Simulation summary

In1 Ni8 Sc3 [R3m]; r²SCAN; first-neighbor distance r(Ni–Ni) 2.40 Å; first-neighbor distance r(Sc–Ni) 2.79 Å; first-neighbor distance r(Ni–In) 2.83 Å
Hf3PdAl3Ge2 [P-62m]; r²SCAN; interband ε_2 at 0.5 eV 79; interband ε_2 at 0.75 eV 41; interband ε_2 at 1 eV 35; interband ε_2 at 1.25 eV 29; interband ε_2 at 1.5 eV 22; interband ε_2 at 2 eV 23
LuPdCuCd [F-43m]; r²SCAN; spectral reflectance R(λ) at 450 nm 29 %; spectral reflectance R(λ) at 550 nm 69 %; spectral reflectance R(λ) at 633 nm 85 %; spectral reflectance R(λ) at 650 nm 86 %
Mn1 O7 P2 Zn1 [P21/c]; r2SCAN+U; C46 -13.5 GPa
Ca3In4Ge2 [P-62m]; r²SCAN; interband ε_2 at 0.5 eV 24; interband ε_2 at 0.75 eV 26; interband ε_2 at 1 eV 26; interband ε_2 at 1.25 eV 27; interband ε_2 at 1.5 eV 32; interband ε_2 at 2 eV 32
spinel cobalt chromite [Fd-3m]; r2SCAN+U; average QTAIM atomic volume of Co 11.2 Å^3; average QTAIM atomic volume of Cr 7.6 Å^3; average QTAIM atomic volume of O 11.6 Å^3
Al2 Pd1 Pt1 [P21]; r²SCAN; heat of formation -1.03 eV atom⁻¹
Ag8 Ga6 Zn1 [R-3]; r²SCAN; ⟨q_Bader⟩(Ag) -0.16 e; ⟨q_Bader⟩(Zn) 0.29 e; ⟨q_Bader⟩(Ga) 0.16 e
Mg1 Ni2 O4 [I41/amd]; r2SCAN+U; magnetic moment per atom 0.29 μ_B/atom
Ag5 Pd1 Te6 [C2/m]; r2SCAN+rVV10; interband ε_2 at 3 eV 3.3; interband ε_2 at 5 eV 6.5
Ce1 Na2 Pr1 S4 [P2/m]; r2SCAN shifted to the HSE06 gap (remark: 4f levels left out); E_onset (direct absorption, α = 1/μm) 2.93 eV; computed offset of the absorption onset above the band gap 0.11 eV; E_onset (direct absorption, α = 10/μm) 5.31 eV; direct contribution to the absorption coefficient at 589 nm 0.00 per μm; η_max of an ideal 0.5 μm thick solar cell (direct transitions only) 4.5 %
Ca1 F9 Rb3 V2 [P-3m1]; r2SCAN+U; magnetic moment per atom 0.00 μ_B/atom
CaZrNbIr2 [I-4m2]; r²SCAN; plasma frequency ω_p 3.41 eV; √⟨v_F²⟩ 4.41 ×10⁵ m/s; ρλ 19.3 ×10⁻¹⁶ Ω m²; smallest principal plasma frequency 3.35 eV; ω_p,max 3.55 eV; resistivity–mean free path product along the best axis 16.7 ×10⁻¹⁶ Ω m²
B4 Co5 Mg2 [Fmmm]; r²SCAN; principal EFG component V_zz at the Mg site -0.69 ×10²¹ V/m²; η_Q(Mg) 0.43; absolute value of the nuclear quadrupole coupling constant of magnesium 3.32 MHz; highest-frequency Mg NQR line 0.963 MHz; principal EFG component V_zz at the B site 1.12 ×10²¹ V/m²; η_Q(B) 0.95
Cr1 Cu1 Pt6 [P4/mmm]; r²SCAN; G 86.5 GPa; E-modulus 232 GPa; lateral contraction ratio ν 0.34; mass per unit volume 18.3 g/cm3; modulus of hydrostatic compression 240 GPa; universal anisotropy 0.30
C8H15F6N2P [P21/m]; r2SCAN+rVV10; computed min. direct gap 5.44 eV
K8Au6O [R-3]; r²SCAN; ⟨q_Bader⟩(K) 0.78 e; ⟨q_Bader⟩(Au) -0.80 e; ⟨q_Bader⟩(O) -1.47 e
F6 K1 Na1 Te1 [P312]; r²SCAN; m_h (∥ ab) 14 m_e; effective hole mass along the crystallographic c axis 44 m_e
Mn2NbV3O12 [C2/m]; r2SCAN+U; electron effective mass for density of states calculations 2.8 m_e; conduction-band effective DOS at 300 K 1.2e+20 per cm³; E(next same-spin CB) − E(lowest CB) 0.02 eV; spin splitting between the conduction band edges 0.23 eV; hole mass 1.4 m_e; DOS effective mass m*_DOS (holes) 1.2 m_e
Pu2 Rb3 Te6 U1 [C2/m]; r2SCAN+rVV10; electron effective mass for density of states calculations 6.5 m_e; conduction-band effective DOS at 300 K 4.1e+20 per cm³; E(next same-spin CB) − E(lowest CB) 0.01 eV; spin splitting between the conduction band edges 1.00 eV; hole mass 3.4 m_e; DOS effective mass m*_DOS (holes) 2.8 m_e
Pu1 Se4 Sr1 Tl2 [P2/m]; r2SCAN+rVV10; average QTAIM atomic volume of Tl 31.4 Å^3; average QTAIM atomic volume of Sr 19.1 Å^3; average QTAIM atomic volume of Pu 20.7 Å^3; average QTAIM atomic volume of Se 34.9 Å^3
Ru6ZnSi5 [Immm]; r²SCAN; number of 4d electrons per ruthenium atom in filled states 7.6; Ru 4d-band center vs. E_F (occupied states) -2.93 eV; number of 3d electrons per zinc atom in filled states 9.9; Zn 3d-band center vs. E_F (occupied states) -7.49 eV; number of 3p electrons per silicon atom in filled states 2.6; Si 3p-band center vs. E_F (occupied states) -5.02 eV
Cl6 Os1 Rb2 [I4/mmm]; HSE; computed band-gap energy 1.52 eV
CaIn2Ge2 [P-3m1]; r²SCAN; ρλ figure of merit along the worst transport axis 137 ×10⁻¹⁶ Ω m²